First-principles data

vdW-DF run on VInF3 in C2/m, (110) surface, 11.1 Å film (remark: doubtful: it includes the strain energy of another functional's geometry) finished: surface energy = 0.2 J/m2
PET-OMat-S (machine-learned potential) run on cobalt nickel silicide CoNi₃Si₄ in Pmc2₁, No. 26, (110)-oriented surface, t_film = 8.5 Å finished: surface energy = 1.9 J/m2
MACE-MPA-0+D3(BJ) (machine-learned potential) run on barium strontium oxide BaSr₂O₃ in Immm, No. 71, (100)-oriented surface, t_film = 3.7 Å finished: surface energy = 1.0 J/m2
SevenNet-l3i5 (machine-learned potential) run on iron aluminum boride Fe₃Al₂B₂ in Cmmm, No. 65, (110)-oriented surface, t_film = 14.2 Å finished: surface energy = 2.7 J/m2
SevenNet-0 (machine-learned potential) run on titanium manganese cobalt germanide TiMnCoGe in F4̄3m, No. 216, (110)-oriented surface, t_film = 4.1 Å finished: surface energy = 1.4 J/m2
SevenNet-l3i5 (machine-learned potential) run on tungsten nickel silicide WNiSi in Pnma, No. 62, (001)-oriented surface, t_film = 6.9 Å finished: surface energy = 2.5 J/m2
HSE06 run on YPdAs in Pnma, (100) surface, 6.9 Å film (remark: doubtful: it includes the strain energy of another functional's geometry) finished: surface energy = 1.4 J/m2
HSE06 run on CaMg₃ intermetallic in P6₃/mmc, No. 194, (101̄1)-oriented surface, t_film = 15.7 Å (remark: doubtful: it includes the strain energy of another functional's geometry) finished: surface energy = 0.7 J/m2